Compound & Symmetry & Method & Remark & ΔE$_{mix}$ vs. P4mm La$_2$Pd$_2$PAsO$_2$ and P4mm La$_2$Pt$_2$PAsO$_2$ [meV/atom] \\
\hline
La$_4$Pd$_3$PtP$_2$As$_2$O$_4$ & Fmm2 & HSE06 & doubtful: it includes the strain energy of another functional's geometry & -9.084 \\